{"compound": "ZrNiRhIr", "space_group": "Pmmm", "method": "DFT-r2SCAN", "colour CIELAB (L*)": 79, "colour CIELAB (a*)": -2, "colour CIELAB (b*)": -5, "colour CIELAB (C*)": 6}